Computed values

DFT-r2SCAN run on cubic Ba2ZrGeO6 (Fm-3m) finished: calculated smallest direct gap = 4.440 eV
r2SCAN+D3(BJ) run on hexagonal CsNaTe (P-6m2) finished: calculated smallest direct gap = 2.167 eV